Compound, System, Theory, Minimum Yb bond length at the lowest-energy domain-wall site [Å], QTAIM (Bader) net charge of Yb at its lowest-energy position at the domain wall [e], Minimum Yb bond length in the lower-energy domain [Å], net Bader charge of Yb in the lower-energy domain [e]
Yb substituting for Ga at the 180° domain wall on (213̄0) in wurtzite GaN, "kinked IDB*, kink spacing 2½ cells, migrating by kink motion, charge state 0, one defect per 87 Å² of wall", r2SCAN+rVV10, 2.14, 1.95, 2.14, 1.94